DFT results

rhombohedral SbAlP2 (R3m)
functional: PET-MAD-S 1.6 (machine-learned potential)
frequency of the lowest Γ-point optical mode (negative values denote imaginary frequencies): 65.27 cm⁻¹